| Compound | Space group | Method | Total magnetic moment per atom [μ_B/atom] |
|---|---|---|---|
| calcite (CaCO₃) | - | DFT (r2SCAN) | 0.00 |
| Al1 Tc3 Th2 | Cmcm | DFT (r2SCAN) | 0.00 |
| double perovskite Ba₂InTaO₆ | - | DFT (r2SCAN) | 0.00 |
| B1 F1 Y1 | Cmcm | r²SCAN+rVV10 | 0.00 |